Computed values

Within r²SCAN, Ag$_{3}$CuAu$_{2}$Sn$_{2}$ [Amm2] is found to have an average DOS within approximately ±0.2 eV of the Fermi level of 0.258 states/eV per atom.